Simulation summary

- amorphous InGaZnO4 (a-InGaZnO4), Ga atom (with a share of the trapped electrons; neighbours O at 1.88, 1.89 and 1.91 Å; nearest metal In at 2.79 Å; 3.29 Å from the defect) at interstitial H (charge -1; as a hydroxyl; nearest metals Ga at 2.6 Å, Zn at 2.6 Å, Zn at 2.8 Å, In at 2.9 Å and In at 3.1 Å): LAK on r2SCAN geometries (remark: such values missed their lab check; a learned potential made the glass; metals trap two of the electrons, and in HSE06 such forms are almost never as stable as charge +1) quadrupole coupling C_Q of ⁷¹Ga -19.6 MHz, field-gradient asymmetry η 0.64
- α-quartz SiO2 (space group P3221), B on Si's site next to Mg on Si's site, charge 0, C1 symmetry, local vibrational mode: the highest of 4: RPBE at r2SCAN's lattice (remark: its lab check passed, but had no case like this) harmonic wavenumber 1346 cm-1
- amorphous In-Ga-Zn oxide (In:Ga:Zn = 1:3:2), O atom (neighbours Ga at 1.87 Å (which has 3 O), Ga at 2.00 Å (5 O), Ga at 2.01 Å (5 O), In at 2.42 Å (6 O); 2.38 Å from the defect) at an O vacancy holding one H (charge +1; as H on metal; the missing O was bonded to 3 Ga; nearest metals Ga at 1.7 Å, Ga at 2.0 Å, Ga at 2.2 Å, Ga at 3.5 Å and Ga at 3.5 Å): r2SCAN ΔSCF (remark: not checked against measurements; a learned potential made the glass; without the cell's charged background, about 0.2 eV higher per unit of positive charge) core-level O 1s binding-energy shift (relative to its element's mean in the defect-free film) 1.13 eV
- amorphous Si3N4 with 4.3 NH2 and 4.3 NH per nm², reaction N-H* + Hf(NO3)4 → N-Hf(NO3)3* + HNO3, 1.16 nm² cell, gas at 10 Pa: transition-state theory on optB88-vdW//r2SCAN+rVV10 (remark: r2SCAN+rVV10 missed its lab check on sticking probabilities; crowded by its periodic images; its edge-sharing tetrahedra may be unusually reactive; one patch of a glass that a learned potential made; the slab has a lower form) Arrhenius activation energy of the reaction from the adsorbed state (250 °C) 1.03 eV, log10 of the rate constant of the reaction from the adsorbed state in s⁻¹ (250 °C) 2.3, log10 of the reverse rate constant in s⁻¹ (250 °C) 11.4, log10 of the reaction probability per collision (250 °C) -0.5
- [CuF2]⁻ anion in water, linear singlet complex: ωB97M-V/SMD//B3LYP-D4 with no outer waters Wiberg bond order from Cu to F 0.24
- an adlayer of CH3 on Si/Ti-terminated C54-TiSi2(131) (axes a < b < c), 1.11 nm² cell: optB88-vdW//rev-vdW-DF2 (remark: not checked against measurements; the surface itself rearranges; at best metastable in rev-vdW-DF2; a forced packing, past saturation) mean adsorption energy per adsorbate (negative if bound) (12.7 per nm²) -1.42 eV
- TiN (space group Fm-3m), free-standing 4.02 nm thick (100) film, 19 atomic layers: r2SCAN (remark: this method missed its lab check on elements' work functions) work function 2.78 eV
- bilayer InSe (parallel, AbbA BccB stacking), biaxial strain ε = +2%, site order: bottom to top, uppercase = anion: optB86b-vdW (remark: not checked against measurements; sensitive to the choice of valence shells) interlayer spacing between the facing atomic planes 2.970 Å
- isolated neutral B–Mg diatomic system, lowest-lying state found, central collision (b = 0), energy in the centre-of-mass frame: scalar-relativistic r2SCAN (remark: not checked against measurements) distance of closest approach (at 1 eV) 1.684 Å, distance of closest approach (at 3 eV) 1.520 Å, distance of closest approach (at 10 eV) 1.246 Å, distance of closest approach (at 30 eV) 0.913 Å, distance of closest approach (at 100 eV) 0.624 Å, distance of closest approach (at 300 eV) 0.4292 Å
- gaseous AsH(NHMe)2, name: bis(methylamino)arsine: PBE0-D3(BJ)//ωB97X-D3(BJ) (remark: not checked against measurements) vertical ionization energy 8.27 eV, adiabatic ionization energy 7.70 eV
- fluorine-passivated Si(100)-2×1 surface with one fluorine atom on each dimer atom, etch step (*Si)CF3 + HF(g) → *SiF + CHF3(g) (HF breaking the last C-Si back bond; once the site has reacted with 2 F2; C in place of the reacting Si atom), in-plane cell area of 1.18 nm²: r2SCAN+rVV10 change in the cell's outward dipole (at the transition state, from the surface before the step) -0.08 e Å, Hirshfeld charge of the reacting Si atom (at the transition state) 0.14 e, Hirshfeld charge of the reacting C atom (at the transition state) 0.20 e, Hirshfeld charge of the reacting F atom (at the transition state) -0.18 e, Hirshfeld charge of the reacting H atom (at the transition state) 0.04 e
- Al-terminated L12 Al3Sc(100) under a thin melt-quenched Al2O3 layer, layer with 49 atoms nm⁻², mean of 2 structures, cell cross-section 134 Å²: r2SCAN (remark: not checked against measurements; a learned potential made the layer) fraction of reflected electrons that keep their in-plane wavevector 0.27, fraction of electrons reflected into another band 0.35